DFT results

* HfO2 [Pca21], Sr on Hf's site next to a vacancy of O, charge +1, spin 1/2, on the O site with 3 Hf at a mean 2.10 Å, about C1 symmetry, nucleus: Hf with 7 O at 2.05 to 2.26 Å, 2.08 Å from the atom with the most spin: r²SCAN on HSE06 geometries (remark: this charge is never the stable one; the electron may be partly the host's own; the isotropic part lacks core polarization) isotropic ¹⁷⁷Hf hyperfine coupling a -20.4 MHz, axial ¹⁷⁷Hf hyperfine coupling b (A∥ = a + 2b) -0.62 MHz
* 1 ML H on diamond(111), i.e. one H atom per top-layer C atom, etch step (*C)3CH + CH3(g) → (*C)3C• + CH4(g) (CH3• taking H), simulation box with 0.88 nm² in-plane area: rev-vdW-DF2//r²SCAN+rVV10 (remark: r2SCAN+rVV10 missed its lab check on barriers; semilocal DFT tends to lower or remove radicals' barriers) activation barrier (from the adsorbed state) 0.23 eV, transition-state energy (relative to the separated reactants) 0.10 eV, reverse barrier (from the adsorbed products) 0.58 eV
* NH2 adsorbed on GaAs(100)-(2×2), ending in As-S pairs, coverage 0.78 per nm², intact: ωB97M-V//r²SCAN+rVV10 (remark: not checked against measurements; a bond of the surface opens) adsorption energy (negative if bound) -1.86 eV
* amorphous oxide with a metal composition of In:Ga:Zn = 3:2:1, Ga atom (with a share of the trapped electrons; neighbours O at 1.83, 1.88 and 1.95 Å; nearest metal In at 2.63 Å; 2.48 Å from the defect) at an O vacancy (charge 0; the missing O was bonded to 1 In, 1 Ga and 1 Zn; nearest metals Zn at 2.1 Å, In at 2.3 Å, Ga at 2.5 Å, Ga at 2.6 Å and Zn at 3.2 Å): r²SCAN (remark: a learned potential made the glass) gain of s electrons in the atom's sphere (relative to the same atom without the defect) 0.07
* Ta4N3 [I4/mmm], Ru on N's site, vacancy-ordered rock-salt structure, the lowest of the inequivalent sites: RPBE on r²SCAN geometries (remark: not checked against measurements) solution energy (against bulk Ru and N2) 6.88 eV
* reaction Al(iPr-amd)* → Al* + iPr-amd* on Al/Cu-terminated θ-CuAl2(101), iPr-amd: N,N'-diisopropylacetamidinate: rev-vdW-DF2 (remark: this method missed its lab check; the saddle has no imaginary mode on a rigid slab; the surface itself rearranges) activation barrier from the adsorbed reactant 0.57 eV
* hydroxylated α-Al₂O₃(0001), with 15.3 bridging OH per nm², reaction O-H* + Ti(C5Me5)(OMe)3 → O-Ti(C5Me5)(OMe)2* + MeOH (first ligand exchange), simulation box cross-sectional area: 1.37 nm2: r²SCAN+rVV10 H-O distance at the transition state (a bond that the reaction forms) 1.02 Å, Ti-O distance at the transition state (a bond that the reaction forms) 1.93 Å, O-H distance at the transition state (a bond that the reaction breaks) 1.48 Å, Ti-O distance at the transition state (a bond that the reaction breaks) 2.96 Å
* GaN(10-10), with one OH on each top Ga and one H on each top N, after replacing 6.1 OH per nm² by Cl, removal of one surface atom as GaCl3(g), 0.99 nm² cell: RPBE//r²SCAN+rVV10 (remark: not checked against measurements; an upper bound) removal energy (at the easiest site found, with any ligands taken from the surface) 3.78 eV
* OH-terminated bixbyite In₂O₃(111) with a bridging OH density of 3.4 nm⁻², surface In atom (bonded to 5 O; 1.5 Å below the adsorbate-free surface's top heavy atom) beside the adsorbed product of the step O-InMe2* + H2O2 → O-InMe(OMe)* + H2O (earlier: InMe3 binds at O-H and loses Me as CH4), 0.56 nm⁻² coverage: r²SCAN ΔSCF on r²SCAN+rVV10 geometries (remark: its lab check passed, but had no case like this; its calibration, in a metal, may not carry over; the product may have lower forms) core-level In 3d5/2 binding energy (from the vacuum level of the adsorbate-free surface, calibrated to one measured line) 448.75 eV
* solute Ga at a Σ = 3 (110) twist boundary in BCC Mo, one solute per 0.84 nm² of boundary area: r²SCAN (remark: this method missed its lab check) segregation energy from a substitutional site in bulk Mo (negative if bound) (most stable site) -0.12 eV
* amorphous oxide with a metal composition of In:Ga:Zn = 2:1:3, In atom (with a share of the trapped electrons; neighbours O at 2.06, 2.19, 2.30 and 2.64 Å; nearest metal In at 2.73 Å; 1.56 Å from the defect) at an O vacancy with one H 2.2 Å away (charge -1; as H on metal; the missing O was bonded to 1 Ga and 2 Zn; the metals nearest to the vacant site are In at 1.6 Å, In at 1.8 Å, Ga at 2.5 Å, Zn at 2.6 Å and Zn at 3.2 Å): r²SCAN ΔSCF (remark: not checked against measurements; a learned potential made the glass; the structure isn't a minimum in HSE06; metals trap two of the electrons, and in HSE06 such forms are almost never as stable as charge +1; includes a lasting rearrangement of the glass; without the cell's charged background, about 0.2 eV higher per unit of positive charge) core-level In 3d binding-energy shift (relative to its element's mean in the defect-free film) -0.11 eV
* Ir(111)-(2×2)-O (θ = 1/4, fcc sites), C atom (bonded to 2 H, N and C; C-N 1.47 Å, C-C 1.52 Å) of intact adsorbed SiH3(NEt2), 0.98 nm⁻² coverage: PBEsol ΔSCF on r²SCAN+rVV10 geometries (remark: its lab check passed, but had no case like this; at best metastable, as a reacted form is lower) core-level C 1s binding energy (from the Fermi level, calibrated to one measured line) 285.64 eV
* diamond-cubic germanium [Fd-3m], I_Ge, q = +1, defect density 1×10²⁰ cm⁻³, without phonon-carrier scattering: r²SCAN + T-matrix and Boltzmann transport (remark: this method missed its lab check on dopants that give free carriers; rough, as its electronic state depends on the k-points; sensitive to a small gap between the defect's levels) lattice thermal conductivity at 200 K 34.7 W/(m K), lattice thermal conductivity at 400 K 21.6 W/(m K), lattice thermal conductivity at 600 K 16.0 W/(m K)
* amorphous Ga-Zn oxide (Ga:Zn = 5:1), Zn atom (bonded to 4 O and 1 H; to 5 O without the defect; 2.20 Å from the defect) at an O vacancy with one H 2.9 Å away (charge -1; as H on metal; the missing O was bonded to 3 Ga; the metals nearest to the vacant site are Ga at 1.5 Å, Ga at 1.6 Å, Ga at 2.1 Å, Ga at 3.1 Å and Ga at 3.5 Å): r²SCAN (remark: not checked against measurements; a learned potential made the glass; metals trap two of the electrons; without the cell's charged background, about 0.2 eV higher per unit of positive charge; with the core hole its sign may differ) initial-state Zn 1s binding-energy shift (relative to its element's mean in the defect-free film) 0.11 eV, initial-state Zn 1s binding-energy shift (relative to the same atom without the defect) 0.23 eV
* amorphous oxide with a metal composition of In:Ga:Zn = 4:1:1, In atom (with a share of the trapped electrons; neighbours O at 2.05, 2.12 and 2.18 Å; nearest metal In at 2.81 Å; 3.8 Å from the defect) at interstitial H (charge -1; as a hydroxyl; nearest metals In at 2.6 Å, In at 2.6 Å, In at 2.7 Å, Ga at 3.1 Å and In at 3.1 Å): HSE06 on r²SCAN geometries (remark: such values missed their lab check, which had only other elements; a learned potential made the glass; metals trap two of the electrons, and in HSE06 such forms are almost never as stable as charge +1; includes a lasting rearrangement of the glass) quadrupole coupling C_Q of ¹¹⁵In -291 MHz, field-gradient asymmetry η 0.66
* amorphous Ga-Zn oxide (Ga:Zn = 2:1), Ga atom (with a share of the trapped electrons; neighbours O at 1.86, 1.86 and 1.97 Å; nearest metal Ga at 2.57 Å; 1.44 Å from the defect) at an O vacancy (charge 0; the missing O was bonded to 2 Ga and 1 Zn; nearest metals Ga at 1.4 Å, Zn at 1.7 Å, Ga at 1.8 Å, Zn at 3.3 Å and Ga at 3.5 Å): r²SCAN (remark: a learned potential made the glass) gain of s electrons in the atom's sphere (relative to the same atom without the defect) 0.08